Simulation summary

Crystal & System & Method & Remark & Fragmentation energy at 0 K [eV] \\
\hline
gas-phase dissociation SiF4(thf)⁺ (in loosely held pieces) → SiF4⁺ + THF & thf: tetrahydrofuran & ωB97M-V//ωB97X-D3(BJ) & not checked against measurements & 6.06 \\